Na2 Se4 Sn1 Zn1 (No. 121) (at 4 GPa) was studied in G0W0+BSE, where its 589 nm refractive index with excitonic contributions included equals 2.902.
Nb1 Te4 (No. 124) (+0.75% biaxial strain in the (100) plane) was studied in r²SCAN, where its cell length c equals 6.991 Å, its density equals 6.552 g cm⁻³, its avg. NN distance r$_{NN}$ equals 2.903 Å, its shortest Te–neighbor distance in the first coordination shell equals 2.900 Å, its longest Te–X distance (X = first-shell neighbor) equals 2.992 Å and its strain perpendicular to the (100) plane equals -0.286 %. Experimentally, unstrained Nb1 Te4 (P4/mcc) has a = 6.499, c = 6.837 Å (subcell of superstructure).